Computed values

A gold interstitial (Au_i) in beta-silicon nitride (No. 176) (charge 0, spin 1/2, about C3h symmetry, nucleus: Si with 4 N at 1.73 Å, 6.06 Å from the atom with the most spin, mean of 6 alike) was studied in PBEsol on HSE06 geometries, where its net spin within the atom's Voronoi cell equals 0.000 electrons.

An O atom (bonded to 2 In and 1 Ga; 3.92 Å from the defect) at an O vacancy (charge +2; the missing O was bonded to 1 In, 1 Ga and 1 Zn; nearest metals Ga at 2.1 Å, In at 2.5 Å, Zn at 2.5 Å, In at 3.3 Å and Ga at 3.4 Å) in InGaZnO4 in a low-density amorphous state at 4.75 g/cm³ was studied in LAK on r²SCAN geometries (remark: such values missed their lab check; a learned potential made the glass), where its ¹⁷O NMR quadrupolar coupling parameter C_Q equals 4.02 MHz.

Within r²SCAN with semicore states, an In atom (bonded to 6 O at 2.12 to 2.45 Å) in a-In–Ga–Zn–O with cation ratio In:Ga:Zn = 2:2:1 (defect-free quenched configuration #3) (remark: such values missed their lab check, which had only other elements; a learned potential made the glass) is found to have a quadrupole coupling constant C_Q of ¹¹⁵In of 253 MHz.

The band of the bend of OH bonded to two Al (the 3rd highest in wavenumber of 3 such; one mode per cell) at the reacting site before the step O-H* + SiCl4 → O-SiCl3* + HCl on hydroxylated α-Al2O3(0001) slab bearing 15.3 bridging OH per square nanometer of surface (in-plane cell area of 1.4 nm²) was studied in DFT-PBEsol (remark: not checked against measurements; less sure, as it couples to atoms that were held; rough, from few k-points), where its absolute IR intensity A per cell (E ∥ surface, both directions summed) equals 630 km/mol.

an isolated system of one neutral beryllium atom and one neutral niobium atom (most stable electronic state found, E = 0 for the dissociated atoms) was studied in scalar-relativistic r²SCAN (remark: not checked against measurements), where its interatomic potential energy U(r) at r = 0.35 Å equals 1008.1 eV, its interatomic potential energy U(r) at r = 0.4 Å equals 715.1 eV, its interatomic potential energy U(r) at r = 0.45 Å equals 517.8 eV, its interatomic potential energy U(r) at r = 0.5 Å equals 383.2 eV, its interatomic potential energy U(r) at r = 0.6 Å equals 222.8 eV and its interatomic potential energy U(r) at r = 0.7 Å equals 136.6 eV.

Within DFT-HSE06, a gallium vacancy (VGa) in monoclinic gallium(III) oxide (Ga site with O coordination number 4 and average bond distance 1.84 Å, supercell moment 1 μB for charge 0, 2 μB for charge -1, metastable atomic arrangement for charge 0) (remark: one charge is never the lowest (negative U); may be a broken-symmetry spin state; such values missed their lab check) is found to have a photoluminescence linewidth at 0 K for recombination of a conduction-band electron with the defect in charge state 0 of 0.61 eV.

ZrIn3 (I4/mmm) (r2SCAN structure) was studied in PBEsol + Boltzmann transport with a constant relaxation time (remark: the same calculation in r2SCAN missed its lab check on Hall coefficients for a constant mean free path; so anisotropic that a polycrystal's value can lie far from the mean), where its initial slope dρ_H/dB of the ordinary Hall resistivity for B ∥ a at 295 K (negative if electron-like) equals -7.31 ×10⁻¹⁰ m³/C, its initial slope dρ_H/dB of the ordinary Hall resistivity at 295 K for B ∥ c (negative if electron-like) equals -4.29 ×10⁻¹⁰ m³/C and its orientation-averaged normal Hall coefficient at 295 K (low field, negative for n-type conduction) equals -6.30 ×10⁻¹⁰ m³/C.

a T-phase (P42/nmc) Hf0.5Zr0.5O2 (112) film with 8 layers of metal ions and vacuum on both sides (cations ordered in alternating Hf and Zr planes, 3 HF added to each face of the 37 Å² surface cell, Miller indices for a 3.6 × 3.6 × 5.2 Å cell) was studied in r²SCAN+rVV10 (remark: not checked against measurements; it may have no barrier to the lower form; only metastable), where its mean cation–OH bond distance for 2-fold coordinated OH at the surface equals 2.15 Å, its average Bader charge of surface OH bonded to 2 cations equals -0.67 e, its mean surface M–(μ_1-H2O) distance equals 2.25 Å and its ⟨q_Bader⟩ of μ_1-H2O at the surface equals 0.06 e.

Within HSE06-D3(BJ)//r²SCAN+rVV10, the reaction Sn(acac)3* + F* + Hacac(g) → Sn(acac)4* + HF(g) at a top Sn atom (originally bonded to 6 F) on SnF4 surface with (001) orientation (surface area of 1.65 nm² per cell) (remark: not checked against measurements; a state is an ion pair, not a neutral adsorbed molecule; a state may be metastable; crowded by its periodic images) is found to have a ΔE_uptake of the ligand of 0.15 eV.

Within DFT-HSE06, GaN (wurtzite), Ca content 25% and Hf content 25% of cation sites (stress-free, Ga24Ca12Hf12N48 SQS supercell, one configuration) (remark: not checked against measurements) is found to have a squared thickness-mode coupling factor k_t² of 15.1 %.

Within PBE0-D3(BJ), the gas-phase reaction YCp2(vinyl) → YCp2 + vinyl (remark: not checked against measurements) is found to have a bond-breaking enthalpy at 298 K of 330.5 kJ/mol and an entropy of reaction at 298 K and 1 bar of 172 J/(mol K).

The reaction Hf* + 4 F* + CH4(g) → Hf vacancy + HfF3(CH3)(g) + HF(g) at a top Hf atom (originally bonded to 6 F) on HfF4 surface with (100) orientation (surface area of 1.52 nm² per cell) was studied in r²SCAN+rVV10 (remark: this method missed its lab check on which materials etch), where its overall ΔE per removed atom equals 5.93 eV.